Calculated properties

Crystal & System & Theory & Remark & Result \\
\hline
bare W(110) & reaction [C6H5N]H* + Hf(NMe2)4 → [C6H5N]Hf(NMe2)3* + HNMe2 (Hf(NMe2)4 = tetrakis(dimethylamido)hafnium) at a full inhibitor layer of aniline (bound by aniline → C6H6N* + ½ H2; 2.7 per nm²), less one molecule per cell,, 1.48 nm² cell & optB88-vdW//r2SCAN+rVV10 & not checked against measurements & ΔE_rxn (separated reactants → adsorbed products) -1.16 eV; E(separated products) − E(separated reactants) -1.15 eV \\
a-SiO₂ with a surface OH coverage of 4.1 per nm² & reaction [C10H22Si]H* + RuO4 → [C10H22Si]ORuO2(OH)* at a full inhibitor layer of (dimethylamino)dimethyl(octyl)silane (bound by SiMe2(nOct)(NMe2) + H* → SiC10H23* + C2H7N; 2.8 per nm²), less one molecule per cell,, 1.45 nm² cell & HSE06-D3(BJ)//r2SCAN+rVV10 & not checked against measurements; its electronic state is in doubt; one patch of a glass that a learned potential made; the reference layer relaxed to a lower form; the slab has a lower form & ΔETS (vs. separated reactants) 0.48 eV; activation energy from the adsorbed state 0.97 eV \\